Calculated properties

crystal & space group & functional & theoretical direct gap E$_g$,dir [eV] \\
\hline
Al2NP & Cm & DFT-HSE06 & 0.894 \\